First-principles data

At the PBEsol on HSE06 geometries level, a nearest-neighbor As_Si–v_O pair in low quartz (SiO2) (charge 0, spin 1/2, about C1 symmetry, nucleus: Si with 3 O at 1.62 to 1.63 Å, with the most spin) (remark: the isotropic part lacks core polarization) shows a Fermi-contact hyperfine coupling a for silicon-29 of -955 MHz and a ²⁹Si dipolar hyperfine coupling T (A∥ = a_iso + 2T) of -43.6 MHz.